- β-Si3N4(0001) (NH2: 6.0 nm⁻², NH: 6.0 nm⁻²), band of the symmetric N-H stretch of weakly hydrogen-bonded NH2 bonded to Si (one mode per cell) at the reacting site after the step N-H* + Hf(NMe2)4 → N-Hf(NMe2)3* + HNMe2, cell area 1.5 nm²: rev-vdW-DF2 (remark: such values missed their lab check in r2SCAN+rVV10; the product may have lower forms) harmonic frequency 3397 cm-1
- α-cristobalite SiO2(101) surface with 4.9 single silanol groups per nm², band of the Si-O stretch of O bonded to La and Si (mixed with the antisymmetric Si-O stretch of O bonded to La and two Si; one mode per cell) at the reacting site before the step La-O-H* + Hf(NMe2)4 → La-O-Hf(NMe2)3* + HNMe2 (earlier: LaCp3 binds at O-H and loses Cp as CpH, then H2O replaces the grafted group's Cp with OH, releasing CpH (twice)), cell area 1.6 nm²: rev-vdW-DF2 (remark: such values missed their lab check in r2SCAN+rVV10; other bonds also changed, which the equation doesn't show) harmonic frequency 986 cm-1
- cubic Y2O3 [Ia-3], Si on Y's site next to Si on Y's site, charge +2, C1 symmetry, local vibrational mode: the 3rd highest of 8: r²SCAN (remark: its lab check passed, but had no case like this) harmonic vibrational frequency 792 cm-1, harmonic vibrational wavenumber with ³⁰Si substituted for ²⁸Si at both Si atoms of the defect 784 cm-1
- clean W(110), band of the W-O stretch of O bonded to Mo and W (mixed with the Mo-O stretch of O bonded to Mo and W; one mode per cell) at the reacting site before the step MoO2Cl* → MoO2* + Cl* (earlier: MoO2Cl2 dissociates at its bond to Cl), cell area 1.1 nm²: PBEsol (remark: such values missed their lab check in r2SCAN+rVV10; other bonds also changed, which the equation doesn't show) harmonic frequency 484 cm-1
- Ge(100)-(2×1) with coadsorbed SH and H (one pair per dimer, all SH along one edge of the dimer row), band of the bend of SH bonded to Ge (2 modes per cell) at the reacting site before the step S-H* + MoO2Cl2 → S-MoO2Cl* + HCl, cell area 1.3 nm²: PBEsol mean harmonic wavenumber weighted by IR intensity 707 cm-1
- clean Ru(0001), band of the antisymmetric stretch of H bonded to Ru and Si (mixed with the bend of SiH bonded to three Ru; symmetric stretch of H bonded to Ru and Si; one mode per cell) at the reacting site before the step SiH3* → SiH2* + H* (earlier: SiH4 dissociates at its bond to H), cell area 1.0 nm²: PBEsol (remark: such values missed their lab check in r2SCAN+rVV10; other bonds also changed, which the equation doesn't show) harmonic frequency 655 cm-1
- wurtzite GaN, v_N-S_N complex, charge +1, C1 symmetry, local vibrational mode: the 2nd highest of 3, in a phonon gap: RPBE at r²SCAN's lattice (remark: its lab check passed, but had no case like this) harmonic vibrational frequency 383 cm-1
- AlN(10-10) slab with a single H adsorbed on every top-layer N and a single NH2 on every top-layer Al, band of the scissor of NH2 bonded to Al and Hf (one mode per cell) at the reacting site after the step N-H* + N-Hf(NH2)3* → (N)2Hf(NH2)2* + NH3 (earlier: HfCl4 binds at N-H and loses Cl as HCl, then NH3 replaces the grafted group's Cl with NH2, releasing HCl (three times)), cell area 0.9 nm²: rev-vdW-DF2 (remark: the product may have lower forms) harmonic frequency 1431 cm-1
- hydroxylated monoclinic HfO2(-111) slab carrying 2.3 bridging and 2.3 terminal OH groups per square nanometer, band of the bend of OH bonded to two Hf (the 3rd highest in wavenumber of 5 such; 2 modes per cell) at the reacting site after the step O-H* + TiCl4 → O-TiCl3* + HCl, cell area 1.3 nm²: PBEsol (remark: such values missed their lab check in r2SCAN+rVV10; the product may have lower forms) mean harmonic wavenumber weighted by IR intensity 988 cm-1
- Si(001)-(2×1):H surface (termination intact outside the sites involved), band of the antisymmetric deformation of GeH3 bonded to Sn (mixed with the antisymmetric deformation of GeH3 bonded to Si; 2 modes per cell) at the reacting site after the step Ge2H6(g) → GeH3* + GeH3* (at the two atoms of one dimer (bare Si and bare Sn)), cell area 2.4 nm²: rev-vdW-DF2 (remark: the product may have lower forms) mean harmonic wavenumber weighted by IR intensity 848 cm-1
- wurtzite ZnO [P63mc, No. 186], Al_Zn-Ag_Zn complex, charge 0, C1 symmetry, local vibrational mode: the highest of 8, mainly a stretch of O-Al: RPBE at r²SCAN's lattice (remark: its lab check passed, but had no case like this) harmonic vibrational frequency 769 cm-1
- clean Rh(111), band of the symmetric Rh-C stretch of C bonded to O and three Rh (mixed with the skeletal bend at Rh bonded to C and 9 Rh; motion of the slab's own bonds; one mode per cell) at the reacting site after the step CoCp(CO)2 → Co(C5H5)(CO)* + CO*, cell area 1.0 nm²: PBEsol (remark: such values missed their lab check in r2SCAN+rVV10; the product may have lower forms) harmonic frequency 394 cm-1